{"compound": "bare SnO2(110) in the rutile structure", "system": "ordered monolayer of the carboxylic acid C19H38O2 (R-COOH → RCOO* + H*, R = octadecyl, H* on a surface anion), grafting density 3.11 molecules/nm², 2 per simulation cell", "method": "rev-vdW-DF2", "remark": "not checked against measurements; sensitive to the slab's thickness", "reaction energy per molecule (from the uncoated surface and the gas, negative if favourable) [eV]": -3.76, "reaction energy per area (from the uncoated surface and the gas, negative if favourable) [eV/nm²]": -11.7}